Computed values

Task: estimate the HSE result for yttrium replacing barium (Y(Ba)) in rhombohedral barium titanium oxide.
Answer: closest yttrium–oxygen distance, charge state +1 2.26 Å, magnitude of the Y displacement from its lattice site for defect charge +1 0.54 Å, closest yttrium–oxygen distance, charge state 0 2.26 Å and magnitude of the Y displacement from its lattice site for defect charge 0 0.55 Å